Computed values

r2SCAN+rVV10 run on regular carbon-carbon bond close to the polar-face 4H-SiC/SiO₂ interface in model 4, 1.1 Å into the 4H-SiC from interface 1, the Si face, (0001), of 4H-SiC against SiO2, total charge 0, reaction: C-C + H2S → C-SH + H-C (remark: one path at one site in one model; an end point may not be fully relaxed; more than one step, with one saddle converged; not checked against measurements) finished: apparent reaction barrier measured from the isolated neutral site and gaseous H₂S = 4.00 eV